Calculated properties

An O atom (neighbours Ga at 1.83 Å (which has 4 O), Zn at 1.99 Å (4 O), In at 2.13 Å (5 O)) in a-InGaZnO (In:Ga:Zn = 1:2:1) (quenched structure 2 without defects, reorganized into a lower-energy form, spectrum broadened by 1 eV, energy scale aligned using the measured ZnO peak) was studied in r²SCAN with a full core hole (remark: not checked against measurements; a learned potential made the glass), where its peak cross-section of the O K-edge absorption (1st of 2 peaks) equals 0.79 Mb and its peak cross-section of the O K-edge absorption (2nd of 2 peaks) equals 1.21 Mb.

Within HISS, interstitial F in amorphous In-Ga-Zn oxide (In:Ga:Zn = 2:2:1) (at a site where it rests at charge -1 as a fluoride ion, with F bonded to In at 2.16 Å, In at 2.19 Å, In at 2.62 Å, Fermi level at the conduction band minimum, against ½F2) (remark: a learned potential made the glass; not checked against measurements; one site in one model) is found to have a formation energy (charge -1) of -4.29 eV.

the gas-phase dissociation Ir(C4H6)⁺ → Ir⁺ + 1,3-C4H6 (ligand: butadiene) was studied in ωB97M-V//ωB97X-D3(BJ) (remark: not checked against measurements; includes a large, rough spin-orbit shift; a ground state's spin is unsure), where its dissociation energy at 0 K equals 4.67 eV.

Within PBE0-D3(BJ)/SMD//B3LYP-D4, Ge–O bond cleavage in Ge(OH)$_{3}$-OGe(OH)$_{3}$ (a cluster model of GeO$_{2}$) by HF$_{2}$⁻ in aqueous solution (1 M etchant, 3 more waters treated explicitly, associative channel) (remark: this method missed its lab check) is found to have a Gibbs energy of the reactant complex relative to the separated reactants (25 °C) of -6.5 kJ/mol, a Gibbs energy of the first transition state relative to the separated reactants (Ge-F forms, 25 °C) of 14.7 kJ/mol, a Gibbs energy of the first intermediate relative to the separated reactants (adduct, 25 °C) of 8.3 kJ/mol, a Gibbs energy of the second transition state relative to the separated reactants (H transfer, 25 °C) of 11.3 kJ/mol, a Gibbs energy of the second intermediate relative to the separated reactants (adduct, 25 °C) of 13.0 kJ/mol and a Gibbs energy of the third transition state relative to the separated reactants (Ge-O breaks, 25 °C) of 17.2 kJ/mol.

near-interface Si dangling bond (back bonds: 2 Si, 1 O) in Al$_{2}$O$_{3}$ on Si(001) (0.6 Å into the Si from interface 1, the upper (001) face of Si against Al2O3, total charge 0, reaction: Si-H + H′2 → Si-H′ + HH′) was studied in RPBE (remark: one path at one site in one model; the same calculation in HSE06 missed its lab check), where its forward barrier equals 1.96 eV, its reverse barrier equals 1.96 eV and its reaction energy (final less initial state) equals 0.00 eV.

the Ti-terminated rock-salt TiN(111) / hcp Ru(0001) junction (listed bottom to top, common cell with 7:9 surface unit cells, peak strain 1.2%, successive crystals' close-packed directions rotated 19°) was studied in r²SCAN + Landauer transport (remark: this method missed its lab check on sharp joins of pure metals; an idealized interface), where its specific resistance equals 0.965 fΩ m², its mean electron reflection probability (incident from the lower TiN) equals 54.0 %, its mean electron reflection probability (incident from the upper Ru) equals 64.4 % and its Landauer conductance per area equals 0.6134 ×10¹⁵ S/m².

An yttrium-for-germanium substitution in alpha-quartz GeO$_{2}$ in P3$_{1}$21 (μ$_{i}$ = μ$_{i}$(pure element) for every species) was studied in rev-vdW-DF2 with HSE06 band edges (remark: not converged with the cell's size; not checked against measurements), where its formation energy with Fermi level in mid gap equals -2.43 eV and its most stable charge with Fermi level in mid gap equals -1 e.

The V_Si–C complex in orthorhombic Ni$_{2}$Si in Pnma (C at a site neighboring 6 Ni) was studied in RPBE on rescaled r²SCAN geometries (remark: not checked against measurements), where its binding energy of interstitial C to the vacancy (positive if they attract, without zero-point energy) equals 1.11 eV and its binding energy of interstitial C to the vacancy (positive if they attract, with zero-point energy from r2SCAN) equals 1.16 eV.

V_O near the Al$_{2}$O$_{3}$/4H-SiC(0001) interface (3.4 Å deep in a-Al$_{2}$O$_{3}$ on Si-face 4H-SiC (0001), interface 1, 3 Al neighbours) was studied in TASK (remark: one site in one model; includes a wider rearrangement of the stack; not converged with the cell's size; a lower structure may be missing; the same calculation in HSE06 missed its lab check), where its effective correlation energy U (charge +1) equals -1.58 eV.

A Mo atom (in MoO2; bonded to 2 O, and to 3 W of the surface) of the adsorbed product of the step MoO2Cl* → MoO2* + Cl* (earlier: MoO2Cl2 dissociates at its bond to Cl) on uncovered (110) face of tungsten (areal coverage of 0.88 per square nanometer) was studied in PBEsol ΔSCF on r²SCAN+rVV10 geometries (remark: not checked against measurements; the product may have lower forms; less sure for a transition metal in a compound), where its core-level Mo 3d5/2 binding-energy shift (relative to Mo bonded to 2 O and 2 Cl in gaseous MoO2Cl2, after adding the adsorbate-free surface's work function) equals -6.88 eV.

polar o-Hf$_{0.5}$Zr$_{0.5}$O$_{2}$ with 6.25% of the cations replaced by Gd and 1.56% of the O sites left vacant as compensation ((111) thin film under +3% epitaxial strain, equal biaxial, one Hf$_{15}$Zr$_{15}$Gd$_{2}$O$_{63}$ SQS supercell, single-domain, Cartesian 1 along the longest lattice vector of the polar cell, 3 along +P with fluorite as the zero of polarization) was studied in DFT-PBEsol (remark: not checked against measurements), where its piezoelectric constant d33,f of a clamped film (along its normal) equals 2.16 pm/V.

near-interface Si dangling bond (back bonds: 2 Si, 1 O) in HfSiO$_{4}$ on Si(001) (0.6 Å into the Si from interface 2, the lower (001) face of Si against HfSiO4, total charge +1, reaction: Si-H + H in a bond of the channel → bare Si + H2) was studied in HISS (remark: one path at one site in one model; the same calculation in HSE06 missed its lab check), where its forward barrier equals 2.00 eV, its reverse barrier equals 1.05 eV and its reaction energy (final less initial state) equals 0.95 eV.

W on Ga's site in beta-Ga2O3 in C2/m (on the Ga site with 6 O neighbours at a mean 2.00 Å, net spin 2 μB at charge +1 and 3 μB at charge 0) was studied in HISS + one-dimensional multiphonon theory with HSE06 coupling (remark: the carrier changes its orbital on the way; other routes probably dominate; such values missed their lab check badly, and real capture can be far faster), where its direct multiphonon capture cross-section at 300 K (electron capture at charge +1) equals 6.5e-14 cm².

The reaction In* + 3 F* + 3 C2H6(g) → In vacancy + In(C2H5)3(g) + 3 HF(g) at a top In atom (originally bonded to 6 F) on InF$_{3}$(01-12) facet (1.17 nm^2 surface supercell) was studied in r²SCAN+rVV10 (remark: this method missed its lab check on which materials etch), where its overall reaction energy per atom removed equals 8.03 eV.

Within harmonic transition-state theory on r²SCAN+rVV10//rev-vdW-DF2, the reaction Rh(acac)(CO)2* + O* → Rh(CO)2* + CH3C(O)2CHC(CH3)O* on Rh(111) precovered with 5.1 O per nm² (1.57 nm² cell, acac: acetylacetonate) (remark: the same calculation in rev-vdW-DF2 missed its lab check on clean surfaces' barriers; the barrier may be too low, as DFT didn't follow the whole path; DFT didn't follow the whole path; the slab's lower magnetic state isn't used; may be too fast, as any rise to the separated fragments isn't counted) is found to have a log10 of the forward rate constant in s⁻¹ (200 °C, per site at unit coverages) of -4.4, a log10 of the forward rate constant in s⁻¹ (300 °C, per site at unit coverages) of -1.3 and a log10 of the forward rate constant in s⁻¹ (400 °C, per site at unit coverages) of 0.9.

tetragonal Mg$_{2}$Rh in I4/mmm was studied in DFT (r2SCAN), where its lattice constant a equals 3.184 Å and its lattice constant c equals 9.988 Å.

The reaction Si-H + H2O → Si-OH + H2 of one molecule with one Si-H bond in silicon-rich hydrogenated amorphous silicon nitride (SiN:H) with 13% H (modelled as Si52N56H16) (lowest found in a search over such bonds) was studied in PBE0-D3(BJ) on r²SCAN+rVV10 geometries (remark: the same calculation in r2SCAN+rVV10 missed its lab check on reaction energies; the glass is a bond-switching model), where its reaction energy (from the free gas and the empty glass, with the by-product removed to the gas, negative if favourable) equals -1.21 eV.

Within r²SCAN+rVV10, wurtzite AlN with Zn on 16.7% of the cation sites and Si on 16.7% of the cation sites (stress-free, one quasi-random Al32Zn8Si8N48 cell, lowest unconstrained path found for polarization reversal in 48 formula units) (remark: not checked against measurements) is found to have a switching barrier of 92.9 meV per formula unit.

Within ωB97X-D3(BJ), the gas-phase reaction of RhCl₃ with SiH₄ giving the oxidative-addition product RhH(SiH₃)Cl₃ (remark: a ground state's spin is unsure; a species has a lower, rearranged form; the bond is only partly broken in the product) is found to have a reaction entropy at 298 K and 1 bar of -141.8 J/(mol K) and a zero-point contribution to the reaction enthalpy of 7.2 kJ/mol.

Within HSE06 on r²SCAN+rVV10 geometries, a free-standing (100)-cut slab of Pbca TiO$_{2}$ (brookite) containing 6 layers of metal atoms (Miller indices based on a 9.2 × 5.4 × 5.1 Å unit cell, each surface carrying 1 extra O in peroxide form per 28 Å² cell) (remark: this method missed its lab check; the k-mesh can miss a band edge) is found to have an ionisation energy (from the bulk band edge, mean of both faces) of 8.91 eV.

a slab model of the orthorhombic Pca21 HfO$_{2}$ (110) surface (free-standing, 8 cation layers) (P ∥ c, 3 × (O → 2 F) per face, 36 Å² cell) was studied in r²SCAN+rVV10 (remark: not checked against measurements; it may have no barrier to the lower form; only metastable), where its mean bond length of F bound to 2 cations (inside the film) equals 2.15 Å and its mean Bader charge of F bound to 2 cations (inside the film) equals -0.79 e.

H$_{3}$O⁺-promoted acid hydrolysis of the Si–N bond at the Si(OH)$_{2}$-NH unit of the silicon nitride model ring Si(OH)$_{2}$NH(SiH$_{2}$NH)$_{3}$ in water (extra explicit waters: 3, etchant: 1 M, mechanism: associative, path: alternative to the lowest found) was studied in PBE0-D3(BJ)/SMD//B3LYP-D4 (remark: this method missed its lab check; ωB97M-V's Si-N barriers are far below those from measured etch rates), where its Gibbs energy barrier at 25 °C (largest rise from the reactants or any minimum reached first) equals 57.7 kJ/mol.

the gas-phase dissociative ionization e⁻ + BBr3(OMe2) → BBr3 + Me2O⁺ + 2 e⁻ was studied in PBE0-D3(BJ)//ωB97X-D3(BJ) (remark: not checked against measurements), where its thermochemical threshold energy at 0 K equals 10.12 eV.

Within DD-PBE0 on HSE06 geometries, the complex formed by an aluminum-for-silicon substitution and a carbon-for-silicon substitution in β-Si$_{3}$N$_{4}$ in P6$_{3}$/m (charge 0, spin 1/2, about C1 symmetry, nucleus: Si with 4 N at 1.72 to 1.74 Å, 1.72 Å from the atom with the most spin, the higher in isotropic coupling's size of 2 such) is found to have a net spin on the atom (in its Voronoi cell) of 0.008 electrons.

brookite TiO$_{2}$ with 2 Gd substituting for Ti and 1 O vacancy per 8 formula units (most stable configuration found, cell and ions fully relaxed, P-1 symmetry) was studied in r²SCAN+rVV10 (remark: not checked against measurements; the brookite cell is partly reconstructed; the brookite cell's phonons weren't tested), where its shortest lattice constant equals 5.036 Å, its middle lattice constant equals 5.245 Å, its longest lattice constant equals 10.307 Å, its volume per formula unit equals 33.67 Å³ and its largest displacement from an ideal site equals 1.14 Å.

Al on La's site next to interstitial H in hexagonal La2O3 in P-3m1 (in its lowest form at each charge) was studied in DFT (r2SCAN) (remark: not checked against measurements), where its relaxation volume (charge +1, Fermi level at the valence band top) equals -1.4 Å³, its relaxation volume (charge +1, Fermi level at the conduction band bottom) equals -1.1 Å³, its slope of the formation energy with tensile biaxial strain in the (001) plane (charge +1, Fermi level at the valence band top) equals 230 meV/%, its slope of the formation energy with tensile strain under uniaxial stress along [100] (charge +1, Fermi level at the valence band top, minimum over orientations) equals 12 meV/% and its slope of the formation energy with tensile strain under uniaxial stress along [100] (charge +1, Fermi level at the valence band top, maximum over orientations) equals 60 meV/%.

CH$_{2}$OH on Mo(110) in the presence of preadsorbed Cp (2.3 × 10¹⁴ cm⁻²) (cell cross-section 1.75 nm^2) was studied in rev-vdW-DF2, where its net Bader charge on the adsorbate equals -0.58 e, its work function change on adsorption equals -0.02 eV and its highest harmonic wavenumber of the adsorbate equals 3552 cm-1.

Within DFT (r2SCAN), orthorhombic Sc$_{9}$Ni$_{5}$Ge$_{8}$ in Immm (structure optimized with r2SCAN, axes chosen so that c > b > a) is found to have a mean Fermi velocity of 2.96 ×10⁵ m/s.

Within non-spin-polarized r²SCAN+rVV10//rev-vdW-DF2, the reaction CH2N* → CH2* + N* on Al3Ti(110) (remark: the same calculation in rev-vdW-DF2 missed its lab check; these minima needn't be the lowest) is found to have a forward barrier from the local minimum just before the transition state of 1.166 eV and a reverse barrier from the local minimum just after the transition state of 1.453 eV.

Within DLPNO-CCSD(T)/CBS//B3LYP-D4 plus ωB97M-V/SMD solvation with no outer waters, [Au(H$_{2}$O)$_{4}$]3+ + Cl- = [AuCl(H$_{2}$O)$_{3}$]2+ + H$_{2}$O (aqueous) (remark: the same calculation in ωB97M-V/SMD missed its lab check; the method's mean absolute error on like measurements is 9.5 log units) is found to have a log10 of the binding constant at 25 °C of 31.4.

Within optB88-vdW//r²SCAN+rVV10, HfCl4 adsorbed on a full inhibitor layer of CF3COOH (bound by CF3COOH → C2O2F3* + ½ H2; 6.1 per nm²) on clean (111) facet of Cu (simulation cell cross-section 1.48 nm²) (remark: not checked against measurements) is found to have a molecular adsorption energy (negative if bound) of -0.49 eV.

Within r²SCAN+rVV10 on r²SCAN geometries, cleavage fracture on a (110) plane decorated with Ge_Si substitutional defects in cubic Si in Fd-3m (1.19 Ge atoms/nm² (1 per 4 primitive surface cells), charge-neutral supercell, cleaved between atomic layers 1.92 Å apart) (remark: not checked against measurements) is found to have a change in the rigid work of separation per Ge atom (from the pure crystal's) of -0.21 eV, a peak traction (in rigid separation, estimated at r2SCAN's peak opening) of 25.9 GPa and a relative change in the peak traction (from the pure crystal's, estimated at r2SCAN's peak opening) of -0.6 %.